Computed values

Crystal, Case, Method, Remark, "Reaction energy (from the free gas and the empty glass, negative if favourable) [eV]"
amorphous MgSiO3, "reaction Si-O + NH3 → Si-NH2 + H-O of one molecule with one Si-O bond, at one 1.56 Å bond picked for a low transition state and for a low product, with the attacked Si bonded to 4 O, and the leaving O to 1 Si and 1 Mg at an angle of 135° to the bond", PBE0-D3(BJ) on r2SCAN+rVV10 geometries, the same calculation in r2SCAN+rVV10 missed its lab check on reaction energies; a learned potential made the glass; other bonds change too; the search is unsure in glasses with a metal; the attacked bond doesn't fully break, -0.23